## a single Sb adatom on Ni(100)
RPBE results
ΔE for adatom–surface atom exchange: 0.952 eV

## single cobalt adatom on Mo(110) whose surface layer is a quarter Zn
r2SCAN+rVV10 results
remark: the added element's arrangement is assumed
ΔE for adatom–surface atom exchange: -0.660 eV